DFT results

Task: estimate the r²SCAN + spin-orbit coupling result for Sc2SnTe4 [C2/m] (remark: The undoped crystal's own electrons and holes change the coefficient by 10 μV/K or more up to 10¹⁹ per cm³ at 300 K, up to 10²⁰ at 600 K and up to 10²⁰ at 900 K, and the second set's often at heavier doping and lower temperature too. Those values, of which some even have their sign reversed, hang on the gap, and on giving electrons and holes the same relaxation time. r2SCAN usually makes a gap too narrow. HSE06 gives these bands a gap of 0.27 eV).
Answer: undoped conductivity over relaxation time (300 K) 0.92 ×10¹⁸ per Ω m s, undoped conductivity over relaxation time (600 K) 3.4 ×10¹⁸ per Ω m s and undoped conductivity over relaxation time (900 K) 6.8 ×10¹⁸ per Ω m s